{"formula": "Al₃Hf", "sg": "I4/mmm, no. 139", "case": "unsupported nanowire of diameter 1.49 nm with its axis along [100], made, D022 structure, 40 atoms per repeat, as Al30Hf10", "xc": "DFT-r2SCAN", "proportion of bulk bonds up to 3.33 Å long missing from the unrelaxed as-cut structure [%]": 20, "undercoordinated atom fraction (as cut, before relaxation) [%]": 60}